## α-SnO (P4/nmm)
r²SCAN+rVV10 results
remark: doubtful: so small a gap may close between the k-points
theoretical bandgap energy: 0.0 eV
experiment: band gap = 0.7 eV

## ordered AlSe0.5S0.5 (No. 187), -2.25% biaxial strain in the (0001) plane, other dimensions held
PET-OMAD-S+D3(BJ) (machine-learned potential) results
remark: without LO-TO splitting
highest-frequency Γ mode without LO–TO splitting: 500 cm^-1

## Pb2Zn3S4Se (No. 160)
r²SCAN results
theoretical bandgap energy: 0.6 eV

## GeSi3C3Sn (Cm), +1% uniaxial strain along [100]
GGA-PBEsol results
a: 6.855 angstrom
cell parameter along the b axis: 6.880 angstrom
lattice constant c: 5.759 angstrom
crystallographic density Dx: 4.650 g/cc
average nearest-neighbor distance: 2.000 angstrom
shortest Si–X distance (X in the first shell): 1.914 angstrom

## CaPb2 (P63/mmc)
r²SCAN+SOC results
electronic density of states near the Fermi level (within about 0.2 eV): 0.361 states/eV per atom

## CrSi (No. 194)
GGA-PBE results
heat of formation: 0.5 eV/atom
experiment: CrSi (P213): formation enthalpy = -60.4 kJ/mol (298 K)

## NbTiMo2 (No. 225)
GGA-PBEsol results
C44: 36.22 GPa
polarization-averaged intraband plasma energy: 7.836 eV
directionally averaged resistivity–mean free path product: 5.175 10⁻¹⁶ Ω m²
Poisson's ratio (Voigt–Reuss–Hill average): 0.389
polycrystalline longitudinal sound velocity: 5.623 km s⁻¹
aggregate shear-wave velocity VS: 2.399 km s⁻¹

## Li2MgSb2O7 (I4/mmm), at 12 GPa
GGA-PBE results
harmonic mean of the directional hole effective masses: 1.458 m_0

## WMoS2Se2 (Pm)
PBE+D3(BJ) results
heat of formation: -0.8 eV/atom

## Y4N3F3 (No. 5)
PET-MAD-S 1.6 (machine-learned potential) results
atomic volume: 16 Å³ per atom

## Mg2ZrTiO6 (P4/mmm)
GGA-PBEsol results
polycrystalline shear modulus in the Voigt-Reuss-Hill approximation: 78.43 GPa
aggregate Young's modulus Y (VRH): 205.3 GPa
C11: 281.0 GPa
C12: 169.6 GPa
C13: 90.13 GPa

## HfVS4 (P-3m1), -2.4% biaxial strain in the (0001) plane
rev-vdW-DF2 results
atomic volume: 19 Å³ per atom

## Ti2Te3 (P-31c)
r²SCAN results
remark: doubtful: it includes the strain energy of another functional's geometry
heat of formation: -0.8 eV/atom

## Ti2NiSi6 (No. 71)
DFT-LDA results
remark: doubtful: it includes the strain energy of another functional's geometry
heat of formation: -0.3 eV/atom

## InGaZnO4 (R3m), -3% uniaxial strain along [0001]
MACE-MPA-0 (machine-learned potential) results
atomic volume: 12 Å³ per atom

## Ge2Al2O5 (No. 164)
r²SCAN+rVV10 results
crystallographic density Dx: 4.734 g/cc
average nearest-neighbor distance: 2.051 angstrom
a: 2.954 angstrom
lattice constant c: 12.96 angstrom
average Al-site bond length (3 nearest neighbors): 1.822 angstrom